Simulation summary

According to harmonic transition-state theory on optB88-vdW//rev-vdW-DF2, CH₃CH₂I* → CH₃CHI* + H* on Ir(111) precovered with 4.8 I/nm² (supercell area of 1.03 nm²) (remark: the same calculation in rev-vdW-DF2 missed its lab check on clean surfaces' barriers) has a decadic logarithm of the forward rate coefficient in s⁻¹ at 200 °C of 1.8, a decadic logarithm of the forward rate coefficient in s⁻¹ at 300 °C of 3.6, a decadic logarithm of the forward rate coefficient in s⁻¹ at 400 °C of 4.8 and a log10 of the unblocked reaction probability per gas-surface encounter at 300 °C (no blocking by the layer) of -7.6.